DFT results

1. Ni4TiZrHfAs4 (#6): r²SCAN states at Fermi level with spin-orbit coupling 0.17 per eV per atom
2. SnY4Sb3 (#221): r²SCAN+rVV10 states at Fermi level with spin-orbit coupling 0.29 per eV per atom
3. Co2Zr3Hf2 (#12): r²SCAN states at Fermi level with spin-orbit coupling 0.96 per eV per atom, cohesive energy with spin-orbit coupling 5.59 eV/atom
4. Pt3Pd2B2 (#12): r²SCAN states at Fermi level with spin-orbit coupling 0.35 per eV per atom
5. PtPd8As2 (#12): r²SCAN states at Fermi level with spin-orbit coupling 0.62 per eV per atom
6. Sn2Mg5Ge2 (#64): r²SCAN states at Fermi level with spin-orbit coupling 0.17 per eV per atom
7. Pd4IrSc5 (#123): r²SCAN states at Fermi level with spin-orbit coupling 0.56 per eV per atom
8. Pt3PdMg4 (#166): r²SCAN states at Fermi level with spin-orbit coupling 0.39 per eV per atom
9. Ca3Sn4Te8 (C2/m): r²SCAN+rVV10 states at Fermi level with spin-orbit coupling 0.23 per eV per atom
10. AuCu4La (#216): r²SCAN states at Fermi level with spin-orbit coupling 0.38 per eV per atom
11. PbCuDy (#194): r²SCAN states at Fermi level with spin-orbit coupling 0.32 per eV per atom
12. Pt4PdNb5 (#123): r²SCAN states at Fermi level with spin-orbit coupling 0.58 per eV per atom
13. Al4Au3PdBa2 (#115): r²SCAN states at Fermi level with spin-orbit coupling 0.54 per eV per atom
14. Zn2RhHf3 (#123): r²SCAN states at Fermi level with spin-orbit coupling 0.39 per eV per atom, cohesive energy with spin-orbit coupling 4.83 eV/atom
15. SnCe3Tl3S8 (#166): r²SCAN+rVV10 states at Fermi level with spin-orbit coupling 0.79 per eV per atom
16. IrRuCoNb (#47): r²SCAN states at Fermi level with spin-orbit coupling 0.66 per eV per atom, cohesive energy with spin-orbit coupling 6.18 eV/atom
17. Co7Th2 (#194): r²SCAN states at Fermi level with spin-orbit coupling 1.03 per eV per atom
18. Sn3InAu4Sr2 (#115): r²SCAN states at Fermi level with spin-orbit coupling 0.38 per eV per atom
19. AuPd2Mn2 (#12): r²SCAN states at Fermi level with spin-orbit coupling 0.31 per eV per atom
20. Ga4IrSc5 (#123): r²SCAN states at Fermi level with spin-orbit coupling 0.45 per eV per atom
21. SnGa5Sr5 (#187): r²SCAN states at Fermi level with spin-orbit coupling 0.35 per eV per atom
22. HfTiNb14 (Cmmm): r²SCAN states at Fermi level with spin-orbit coupling 1.46 per eV per atom, cohesive energy with spin-orbit coupling 6.20 eV/atom
23. CoIr5Al6 (Cmmm): r²SCAN states at Fermi level with spin-orbit coupling 0.18 per eV per atom, cohesive energy with spin-orbit coupling 5.79 eV/atom
24. Nb4HfSb4 (#87): r²SCAN states at Fermi level with spin-orbit coupling 0.44 per eV per atom
25. IrCoGe4 (#123): r²SCAN states at Fermi level with spin-orbit coupling 0.41 per eV per atom
26. AlRu4Hf2Sc (#166): r²SCAN states at Fermi level with spin-orbit coupling 0.47 per eV per atom, cohesive energy with spin-orbit coupling 6.28 eV/atom
27. BiPtRb (#12): r²SCAN+rVV10 states at Fermi level with spin-orbit coupling 0.42 per eV per atom
28. RhMnZrHf (#99): r²SCAN states at Fermi level with spin-orbit coupling 0.21 per eV per atom, cohesive energy with spin-orbit coupling 5.52 eV/atom
29. Bi8Pt3Sr4 (#115): r²SCAN+rVV10 states at Fermi level with spin-orbit coupling 0.53 per eV per atom
30. Sr2CaPt4Sn3 (P-4m2): r²SCAN states at Fermi level with spin-orbit coupling 0.51 per eV per atom
31. Pt2RuLa4 (#55): r²SCAN states at Fermi level with spin-orbit coupling 0.53 per eV per atom, cohesive energy with spin-orbit coupling 5.35 eV/atom
32. SrScPt (P4/nmm): r²SCAN states at Fermi level with spin-orbit coupling 0.80 per eV per atom